Calculated properties

InBN2 (I-42d) | DFT (r2SCAN) | volume: 9.6 Å³/atom
tetragonal Ru3NbTaLa (I4/mmm) | DFT (r2SCAN) | volume: 18.0 Å³/atom